Calculated properties

Al2Ga4P3As3 (P1); GFN1-xTB (tight binding); atomic volume: 22.6 Å3/atom
La$_2$FeAlO$_6$ (R$\bar{3}$, #148), (0001)-plane biaxial strain: -1.6%; PBEsol (remark: doubtful: the run may have ended in a false, metastable or unconverged electronic or spin state); magnetic moment per atom: 0.10 μ_B/atom
wurtzite aluminum nitride (P6$_3$mc, #186); GW (G0W0 from PBE); calculated band gap E$_g$: 5.64 eV; vs expt.: band gap = 6.2 eV (adamantine, 300 K)
orthorhombic germanium monosulfide (Pnma, #62); rVV10; formation enthalpy: -0.43 eV/atom; vs expt.: formation enthalpy = -69 kJ/mol (298 K)
LaMn$_2$F$_8$ (I$\bar{4}$2m, #121); r2SCAN; highest spin moment of any atom: 4.220 Bohr magnetons
Bi2FeAlO6 (Pmm2); LDA (remark: not the ground state; doubtful); CBM effective mass: 2.04 m_0
HfNb$_3$C$_2$N$_2$ (P$\bar{6}$m2, #187); MACE-MPA-0 (machine-learned potential); atomic volume: 11.3 Å3/atom
Ca2HfMnBi4 (P-4m2); r2SCAN; magnetic moment per atom: 0.36 μ_B/atom